{"compound": "HfGe₂(010) [Cmcm] on PbTiO₃(110) [Pm3̄m]", "method": "r²SCAN+rVV10 with HSE06 band edges", "remark": "this method failed a lab check: a barrier's change between two metals on one substrate", "n-type SBH [eV]": 0.29, "p-type SBH [eV]": 2.42}
{"compound": "Li on GaN(000-1)", "method": "r²SCAN with HSE06 band edges", "remark": "this method failed its lab check", "n-type SBH [eV]": 0.88, "p-type SBH [eV]": 2.27}
{"compound": "Os on AlAs(110)", "method": "r²SCAN with HSE06 band edges", "remark": "this method failed a lab check: a barrier's change between two contacts on one III–V crystal; this method failed a lab check: a barrier's change between two nitrides or other such compounds on Si or Ge", "n-type SBH [eV]": 0.89, "p-type SBH [eV]": 1.11}
{"compound": "1L WSi₂N₄ in contact with W(110)", "method": "r²SCAN+rVV10 with HSE06 band edges", "remark": "this method failed a lab check: a barrier's change between two contacts, against spectra", "n-type SBH [eV]": 1.066, "p-type SBH [eV]": 1.628}
{"compound": "film of ScGe on 4H-SiC(0001)", "method": "r²SCAN with HSE06 band edges", "remark": "this method failed its lab check", "n-type SBH [eV]": 1.18, "p-type SBH [eV]": 1.96}
{"compound": "Pnma TiSi(001) on P-3m1 CaMg2As2(0001)", "method": "r²SCAN+rVV10 with HSE06 band edges", "remark": "this method failed a lab check: a barrier's change between two metals on one substrate", "n-type SBH [eV]": 1.06, "p-type SBH [eV]": 0.79}
{"compound": "film of TiIr on ZnS(110)", "method": "r²SCAN with HSE06 band edges", "remark": "this method failed its lab check", "n-type SBH [eV]": 1.39, "p-type SBH [eV]": 1.96}
{"compound": "P42/mnm RuO2(110) on Pc Ag2ZnSiS4(010)", "method": "r²SCAN+rVV10 with HSE06 band edges", "remark": "this method failed a lab check: a barrier's change between two metals on one substrate", "n-type SBH [eV]": 2.06, "p-type SBH [eV]": 0.92}